r2SCAN meta-GGA run on zinc telluride (ZnTe) (No. 216), Cd substituting for Zn at an undissociated screw dislocation, Burgers vector 1/2⟨110⟩, line along ⟨110⟩, lowest-energy core found, one defect per 17.3 Å of dislocation line finished: distance between Cd and its closest neighboring atom at the core, charge 0 = 2.80 Å, Löwdin atomic charge of Cd at the dislocation core (defect charge state 0) = 1.18 e, lowest-energy site to core center distance (q = 0) = 2.8 Å, Voronoi excess volume, before segregation, of its most favourable core site at charge 0 = 0.4 %